HSE06 gives tantalum at the niobium position in tin niobate [C2/c, #15] (1 in 8) a substitution energy of -0.68 eV.
PET-OMat-S (machine-learned potential) gives tungsten at the titanium position (14-fold site) in Rh2MnTi3 [P4/mmm, #123] (1 in 12) (remark: doubtful: it relaxed to a cell whose proportions differ from the given one's by over 8%) a substitution energy of 1.49 eV.
HSE06 gives lead at the antimony position in Zr5Sb3As [P6_3/mcm, #193] (1 in 12) a substitution energy of 0.80 eV.
LDA gives tungsten at the titanium position in Sn3Ir2Ti3 [P-62m, #189] (1 in 9) (remark: doubtful: it includes the strain energy of another functional's geometry) a substitution energy of 1.97 eV.
PBEsol predicts that gold at the aluminum position in aluminium nitride (1 in 36) has a substitution energy of 8.02 eV.
vdW-DF3-opt1 gives Pt substituting for Sn in CaSnO3 [R-3] (1 in 8) (remark: doubtful: it includes the strain energy of another functional's geometry) a substitution energy of 3.55 eV.
r2SCAN gives hafnium at the tantalum position (site 2 of 4) in NbTa2CN2 [Cm, #8] (1 in 12) (remark: doubtful) a substitution energy of 0.23 eV.
BEEF-vdW gives Li substituting for Au in AuCu3 [Pmmm] (1 in 8) (remark: doubtful: it includes the strain energy of another functional's geometry) a substitution energy of -0.46 eV.
HSE06 predicts that calcium at the scandium position (site 1 of 2) in Sc3YSb4 [Cmmm, #65] (1 in 12) has a substitution energy of 0.75 eV.
r2SCAN predicts that aluminum at the zinc position (site 2 of 3) in Zn3Hg5Te8 [P1, #1] (1 in 6) has a substitution energy of 0.65 eV.
r²SCAN+rVV10+SOC gives chlorine at the selenium position (site 4 of 4) in LaKGeSe4 [P2_1, #4] (1 in 16) (remark: doubtful: it includes the strain energy of another functional's geometry) a substitution energy of 0.00 eV.
PET-OMat-S (machine-learned potential) predicts that P substituting for Te (site 1 of 4) in In7GaTe4Se4 [Pm] (1 in 8) (remark: doubtful: it includes the strain energy of another functional's geometry) has a substitution energy of 1.06 eV.